When InGa2SbAs2 [P3m1, trigonal] is calculated with DFT-PBE, the a-axis lattice constant is 4.282 Å, the c is 10.49 Å, the crystallographic density D_x is 5.242 g/cm^3, the nearest-neighbor distance averaged over all atoms is 2.542 Å and the smallest interatomic separation is 2.488 Å.
When Hf replacing Zr in ZrWC2 [R-3m, rhombohedral] (site fraction 1/7) is calculated with DFT-PBEsol, the a-axis lattice constant is 3.167 Å, the c is 15.55 Å, the mean dopant-site bond length (CN = 6) is 2.279 Å and the relative variation of the volume per atom is -0.281 %.